According to MACE-MPA-0 (machine-learned potential), Ba$_3$SrO$_4$ (Cmmm, #65) has a formation energy of -2.64 eV/atom.